Task: estimate the DFT-r2SCAN result for K$_{2}$PrSbS$_{4}$ in C2, no. 5 (remark: 4f moments left out).
Answer: net magnetic moment μ 0.00 μB per atom

Q: What does r²SCAN with the coupling to phonons give for ZrNb$_{2}$C$_{3}$ in C2/m, no. 12?
A: The γ (r2SCAN, with SOC correction if any) is 7.39 mJ/(mol K²).

Q: What does DFT-r2SCAN give for ErInO3 in Ibca (remark: 4f moments left out)?
A: The net magnetic moment μ is 0.00 μB per atom.

Task: estimate the anisotropic Eliashberg theory in r²SCAN result for B19 MoRh (spin-orbit: if heavy).
Answer: anisotropic Migdal–Eliashberg critical temperature T$_{c}$ (r²SCAN, SOC-corrected where applicable) 4.7 K